DFT results

r2SCAN meta-GGA gives MgTiTa2O8 [P2] a volume of 11.0 Å³/atom.

r2SCAN+D3(BJ) gives ordered Sb₂Se₀.₅Te₂.₅ [P1] a theoretical band gap of 0.26 eV.

MACE-MPA-0 (machine-learned potential) gives Sr2SbNbO6 [Amm2] a volume of 15.6 Å³/atom.

PBE+D3(BJ) predicts that ordered Al₀.₅Ga₀.₅N [P4/mmm] ([110] axis strained by +1%, remaining dimensions unchanged) (remark: without LO-TO splitting) has a top optical phonon of 645 cm-1.

PET-MAD-S 1.6 (machine-learned potential) predicts that half-Heusler SnPdTi has a volume of 19.6 Å³/atom.

r2SCAN meta-GGA gives V₃CN₂ [C2/m] a density of 6.121 g/cm³, a mean distance to the nearest neighbour of 2.024 Å, a lattice constant a of 9.233 Å, a lattice constant b of 4.103 Å, a lattice constant c of 5.830 Å and a β of the conventional cell of 108.7 °.

SevenNet-l3i5 (machine-learned potential) predicts that Ag₄ScKO₄ [I-4m2] has a lowest optical phonon at the zone centre (negative if imaginary) of -256.7 cm⁻¹.

bond-order (force field) gives Cd3Se2Te [P3m1] (+0.75% uniaxial strain along [0001]) an energy relative to the unstrained cell of 0.307 meV/atom and a uniaxial stress, positive in tension of 0.448 GPa.

DFT (PBE) predicts that ordered In₀.₂Ga₀.₈N [R3m] has a hole mass (harmonic mean over directions) of 0.344 m_e.

DFT (PBE) predicts that lithium iodide (LiI) [P6₃mc] ((0001)-plane biaxial strain: -1.2%) has an energy relative to the unstrained cell of 0.862 meV/atom and a mean in-plane stress, positive in tension of -0.316 GPa.

DFT (PBEsol) gives B32 lithium aluminide ((001)-plane biaxial strain: -1.5%) (remark: without LO-TO splitting) a top optical phonon of 378 cm-1.

r2SCAN+D3(BJ) predicts that Mg₂PCl [R3m] (remark: doubtful) has a hole mass (harmonic mean over directions) of 0.466 m_e.